Crystal; Space group; System; Functional; Surface energy per unit area [J m⁻²]
Mg4Si2O7(NH2)(OH); Cm; (110)-oriented surface; r²SCAN+rVV10; 0.72